Simulation summary

polar orthorhombic Hf0.5Zr0.5O2(111) thin film (space group Pca2_1) with nickel (111) top and bottom electrodes shorted together, 6-cation-layer film, cation-ordered, fcc Ni electrodes strained to the film's lattice, monodomain, sharp interfaces, polarization referenced to the cubic fluorite phase
functional: RPBE on r2SCAN+rVV10 geometries
remark: the same calculation in r2SCAN+rVV10 missed its lab check; includes any change in the interface's bonding
n-type SBH difference between polarization states (away from minus toward the electrode): -0.07 eV

zinc-blende indium monophosphide, strontium dopant on an indium site, using elemental reference phases for the atomic chemical potentials
functional: r2SCAN+rVV10 with HSE06 band edges
remark: not checked against measurements
E_form (EF at midgap): 0.33 eV
most stable charge state with the Fermi level at midgap: -1 e

gas-phase reaction SiMe3(NHEt) → SiMe3(NH2) + C2H4
functional: r2SCAN-D4//PBE0-D3(BJ)
remark: not checked against measurements
molar enthalpy of reaction, Δ_rH_m, at 298 K: 69.6 kJ mol⁻¹

Hf-Al compound Hf2Al3 (Fdd2, orthorhombic), r2SCAN cell and atomic positions, with b > a > c
functional: HSE06
ballistic-limit conductance per cross-sectional area, current crossing the (111) plane: 0.442 ×10¹⁵ S/m²

monoclinic hafnium(IV) oxide (P2_1/c, monoclinic), zirconium dopant on a hafnium site, N↑ − N↓ equivalent to 0 μB at q = 0 and 1 μB at q = -1
functional: DD-r2SCAN
remark: from an extrapolated curve; such barriers missed their lab check, and real ones can be far lower
classical electron trapping barrier from configuration-coordinate potential energy curves, defect charge 0 before capture: 0.03 eV
Marcus barrier height for electron trapping at the defect with charge 0: 0.04 eV

NiSi(010) (clean surface, Pnma indexing, b = shortest axis), surface Si atom (bonded to 4 Ni and Si, and to N of the adsorbate; level with the adsorbate-free surface's top heavy atom) beside intact adsorbed HNEtMe, surface concentration Γ = 0.89 nm⁻²
functional: r2SCAN on r2SCAN+rVV10 geometries
remark: the thin slab distorts; the surface is metastable, as it has a lower form
Q_Bader of Si (ground state): 0.74 e
Bader charge of Si with the core hole (hole charge included): 0.00 e

Mo (Im-3m), solute Cu on the (110) surface, unreconstructed, with the step along [1-11], on the vicinal (5 4 -1) surface with terraces 11.5 Å wide, one Cu per 8.1 Å of step, with Cu attached to the step as an adatom
functional: PBEsol
remark: converged only to about 0.04 eV
ΔΦ relative to the clean surface: 0.00 eV

single gas-phase pair of neutral Cl and Rb atoms, lowest state found, E(AB) − E(A) − E(B)
functional: scalar-relativistic Hartree-Fock
remark: not checked against measurements
energy relative to the separated atoms at R = 0.2 Å: 11530.4 eV
energy relative to the separated atoms at R = 0.25 Å: 7061.3 eV
energy relative to the separated atoms at R = 0.3 Å: 4605.0 eV
energy relative to the separated atoms at R = 0.35 Å: 3181.7 eV
energy relative to the separated atoms at R = 0.4 Å: 2303.4 eV
energy relative to the separated atoms at R = 0.45 Å: 1687.6 eV

Si2N2O glass, reaction Si-O + H2O → Si-OH + H-O of one molecule with one Si-O bond, local geometry of one 1.67 Å bond selected for low product-state energy: target Si linked to 2 O and 2 N, outgoing O to 2 Si with a bridging angle of 89°
functional: PBE0-D3(BJ) on r2SCAN+rVV10 geometries
remark: a learned potential made the glass; the highest of 2 saddles
computed supercell bandgap at the Γ point in the transition state: 4.95 eV

hydroxylated m-ZrO2(-111) slab carrying 4.5 bridging OH per nm², reaction [C4H10O3P]H* + Hf(NMe2)4 → [C4H10O3P]Hf(NMe2)3* + HNMe2 (Hf(NMe2)4 = tetrakis(dimethylamido)hafnium) at a full inhibitor layer of butylphosphonic acid (bound by BuPO3H2 + OH* → PC4H10O3* + H2O; 4.5 per nm²), less one molecule per cell,, in-plane cell area 1.33 nm²
functional: r2SCAN+rVV10
remark: the reference layer relaxed to a lower form
Bader charge on the reacting O atom in the transition state: -1.48 e
Bader charge on the reacting H atom in the transition state: 0.59 e
Bader charge on the reacting Hf atom in the transition state: 2.40 e
Bader charge on the reacting N atom in the transition state: -1.26 e

benzene adsorbed on amorphous SiO2 with 4.1 F per nm², coverage 0.69 × 10¹⁴ cm⁻², molecular state
functional: ωB97M-V//r2SCAN+rVV10
remark: not checked against measurements; one small patch, and a learned potential made the glass; the surface is metastable, as it has a lower form
adsorbate binding energy Eb (more negative = stronger binding): -0.58 eV

a single Cu adatom at an A step (with a square microfacet), with Ru in every second site of its edge, of Cu(111)
functional: transition-state theory on r2SCAN+rVV10 with PBEsol's prefactor
remark: this method missed its lab check on barriers; the added element's arrangement is assumed
hop-over (roll-over) step-descent rate per path at 25 °C: 60000 s⁻¹
hop-over (roll-over) step-descent rate per path at 100 °C: 2e+06 s⁻¹
hop-over (roll-over) step-descent rate per path at 250 °C: 1.1e+08 s⁻¹
hop-over (roll-over) step-descent rate per path at 400 °C: 9.5e+08 s⁻¹

alpha-aluminum(III) oxide (R-3c, rhombohedral), complex of a carbon dopant on an oxygen site and a nitrogen dopant on an oxygen site, charge +1, spin 1, about C1 symmetry, nucleus: Al with 5 O at 1.85 to 2.02 Å and 1 N at 2.05 Å, 2.71 Å from the atom with the most spin
functional: PBEsol on HSE06 geometries
remark: the ground state is unsure; the isotropic part lacks core polarization
²⁷Al isotropic hyperfine coupling constant: 28.9 MHz
b(²⁷Al) = (A∥ − A_iso)/2: 2.55 MHz

the aqueous cleavage of the Si-Si bond of SiH(SiH3)(OH)-SiH3 (a cluster model of silicon) by OH⁻, 3 further explicit waters, etchant at 1 mol/L, associative path
functional: ωB97M-V/SMD//B3LYP-D4
remark: this method missed its lab check
ΔG of the product complex vs. separated reactants (25 °C): -104.1 kJ mol⁻¹

Ti-alloyed polar Pca2₁ ZrO2 with Ti on 12.5% of cation sites, (001) growth plane, -2% biaxial strain, disorder represented by a single quasi-random Zr28Ti4O64 supercell
functional: r2SCAN+rVV10
remark: not checked against measurements
cell length a: 5.155 angstrom
b lattice parameter: 4.916 angstrom
cell length c: 5.112 angstrom

the gas-phase ion-pair formation e⁻ + MoClI → MoCl⁺ + I⁻ + e⁻
functional: r2SCAN-D4//ωB97X-D3(BJ)
remark: not checked against measurements
thermochemical reaction threshold ΔE(0 K): 7.98 eV

dissociative (e,2e) reaction of gas-phase SnCl2(NH2)2 leading to neutral SnCl(NH2)2 and the Cl⁺ ion
functional: PBE0-D3(BJ)//ωB97X-D3(BJ)
remark: not checked against measurements
thermochemical reaction threshold ΔE(0 K): 16.67 eV

w-AlN:Sc with Sc at 41.7% of cation sites, (0001) growth plane, -3% biaxial strain, disorder represented by a single quasi-random Al28Sc20N48 supercell
functional: r2SCAN
remark: the same calculation in r2SCAN+rVV10 missed its lab check
ordinary component of the high-frequency dielectric tensor, E ⊥ c: 5.10
high-frequency dielectric constant parallel to the c axis: 5.29

reaction Ti(Cp)* → Ti* + (Cp)* on Al-terminated γ-TiAl(110)
functional: rev-vdW-DF2
remark: this method missed its lab check
reaction barrier measured from the adsorbed reactant: 2.44 eV

bixbyite diindium trioxide, nitrogen dopant on an oxygen site, charge +2, C1 symmetry, atom: the defect's N, with 1 O and 3 In as neighbours
functional: r2SCAN
Einstein wavenumber ν̃_E in the stiffest direction with the remaining atoms held fixed: 718 cm^-1
Einstein wavenumber along the intermediate principal axis (all other atoms fixed): 402 cm^-1
lowest principal Einstein frequency of the atom with the rest of the lattice held fixed: 395 cm^-1

gaseous Ga(C5Me5)Me2, name: dimethyl(pentamethylcyclopentadienyl)gallium
functional: ωB97M-V//ωB97X-D3(BJ)
Ga 4p component of the MO hosting the attached electron after anion rearrangement: 50 %
C 2p component of the MO hosting the attached electron after anion rearrangement: 17 %
Ga 4s component of the MO hosting the attached electron after anion rearrangement: 16 %
H 1s component of the MO hosting the attached electron after anion rearrangement: 7 %
added-electron MO fraction not in occupied free-atom subshells, rearranged anion: 6 %
√⟨r²⟩ for the orbital holding the added electron in the rearranged anion: 2.4 angstrom

single gas-phase pair of neutral As and Mo atoms, lowest state found, E(AB) − E(A) − E(B)
functional: scalar-relativistic MP2
remark: not checked against measurements
energy relative to the separated atoms at R = 0.45 Å: 2938.8 eV
energy relative to the separated atoms at R = 0.5 Å: 2152.8 eV
energy relative to the separated atoms at R = 0.6 Å: 1132.2 eV
energy relative to the separated atoms at R = 0.7 Å: 643.3 eV
energy relative to the separated atoms at R = 0.8 Å: 391.5 eV
energy relative to the separated atoms at R = 0.9 Å: 248.1 eV

dissociative (e,2e) reaction of gas-phase ZrClBr3 leading to neutral ZrBr3 and the Cl⁺ ion
functional: ωB97M-V//ωB97X-D3(BJ)
remark: not checked against measurements
thermochemical reaction threshold ΔE(0 K): 17.81 eV

the aqueous cleavage of the Si-N bond of Si(NHSiH3)(NH2)2-NHSiH3 (a cluster model of silicon nitride) by acid hydrolysis with H3O⁺, 3 further explicit waters, etchant at 1 mol/L, an alternative to the lowest path found, associative path
functional: LC-ωPBE-D3(BJ)/SMD//B3LYP-D4
remark: this method missed its lab check; ωB97M-V's Si-N barriers are far below those from measured etch rates
ΔG‡ at 25 °C (maximum rise in G from the reactants or any prior minimum): 74.2 kJ mol⁻¹

Al(CH3)2F* dissociation into Al(CH3)F* and CH3* on Rh(111)
functional: harmonic transition-state theory on rev-vdW-DF2
remark: this method missed its lab check on barriers
log10 kf(200 °C) in s⁻¹: 12.2
log10 kf(300 °C) in s⁻¹: 12.2
log10 kf(400 °C) in s⁻¹: 12.2
base-10 logarithm of the per-site reverse rate constant in s⁻¹ at 300 °C and unit coverages: 10.3
log10 of the reaction probability per incident gas molecule at 300 °C: 0.0

amorphous In-Ga-Zn-O (In:Ga:Zn = 3:1:1), Ga atom (bonded to 4 O at 1.83 to 1.88 Å), defect-free, melt-quenched sample 2
functional: LAK on r2SCAN geometries
remark: such values missed their lab check; a learned potential made the glass
⁷¹Ga C_Q: 20.4 MHz

B–O bond cleavage in BF2-OSi(OH)3 (a borosilicate glass cluster model) by HF in aqueous solution, extra explicit waters: 3, etchant: 1 M, mechanism: associative
functional: PBE0-D3(BJ)/SMD//B3LYP-D4
remark: this method missed its lab check
free energy of the pre-reaction complex with respect to the isolated reactants at 25 °C: 13.6 kJ mol⁻¹
ΔG(INT) vs. separated reactants (adduct, 25 °C): -47.5 kJ mol⁻¹
ΔG of the product complex vs. separated reactants (25 °C): -38.7 kJ mol⁻¹

amorphous In-Ga-Zn oxide (In:Ga:Zn = 3:1:2), O atom (bonded to 2 In and 1 Ga at 1.90 to 2.09 Å), defect-free, quenched sample 6
functional: HSE06 on r2SCAN geometries
remark: such values missed their lab check; a learned potential made the glass
¹⁷O quadrupole coupling constant (C_Q): 4.33 MHz

a-InGaZnO4 (cooling rate 270 K/ps), O atom (neighbours Ga at 1.90 Å (which has 4 O), Zn at 1.97 Å (4 O), In at 2.24 Å (5 O), In at 2.28 Å (6 O)), defect-free, melt-quenched sample 8
functional: r2SCAN ΔSCF
remark: not checked against measurements; a learned potential made the glass
O 1s core-level binding energy shift relative to the O average in the defect-free film: 0.71 eV

gas-phase dissociation SiF3(SMe)⁺ → SiF2(SMe) + F⁺
functional: ωB97M-V//ωB97X-D3(BJ)
remark: not checked against measurements
ΔE_diss(0 K): 14.54 eV

CuAl2 (copper dialuminide) (I4/mcm, tetragonal), random vacancies on the Cu sublattice, c = 2.9/100 per lattice site, or 9% relative to Cu sites only
functional: r2SCAN on PBEsol geometries
N(EF): 0.33 states/(eV atom)

free-standing (100) slab of polar orthorhombic (Pca21) Hf0.5Zr0.5O2 with 6 cation layers, P along c, Hf and Zr ordered on alternate planes, 2 NH substituted for as many O per 26 Å² on each face
functional: r2SCAN+rVV10
remark: not checked against measurements
average bond length d_avg in cation layer 1 counted from the face on the positive side of the polarization: 2.076 angstrom
average bond length d_avg in cation layer 2 counted from the face on the positive side of the polarization: 2.137 angstrom
average bond length d_avg in cation layer 3 counted from the face on the positive side of the polarization: 2.135 angstrom
average bond length d_avg in cation layer 4 counted from the face on the positive side of the polarization: 2.135 angstrom
average bond length d_avg in cation layer 5 counted from the face on the positive side of the polarization: 2.138 angstrom
average bond length d_avg in cation layer 6 counted from the face on the positive side of the polarization: 2.072 angstrom